Computed values

1. Ni2FeSbO6 [R-3]: r2SCAN+U ΔE_f -1.51 eV/atom
2. BaSrI4 [P-6, #174]: r2SCAN+rVV10 ΔE_f -2.01 eV/atom
3. BaAgGe5 [I-4m2]: r2SCAN meta-GGA ΔE_f -0.10 eV/atom
4. La3PbB [Pm-3m]: r2SCAN meta-GGA ΔE_f -0.43 eV/atom
5. Cs2AgGaBr6 [I-42m, #121]: HSEsol ΔE_f -1.27 eV/atom
6. CsCrF4 [Cmcm, #63]: r2SCAN+U ΔE_f -3.06 eV/atom
7. Th3Pt3As4 [Imm2, #44]: r2SCAN+rVV10 ΔE_f -1.18 eV/atom
8. Cs2Ru2O9 [R-3m, #166]: r2SCAN meta-GGA ΔE_f -0.95 eV/atom
9. CsNaCu6S4 [C2/m, #12]: r2SCAN meta-GGA ΔE_f -0.54 eV/atom
10. W2IrB [Cmcm, #63]: DFT (PBE) ΔE_f -0.16 eV/atom
11. RbTl2SbF6 [P1, #1]: r2SCAN+rVV10 ΔE_f -2.39 eV/atom
12. YCrAc2O6 [P21/c, #14]: r2SCAN+U ΔE_f -3.48 eV/atom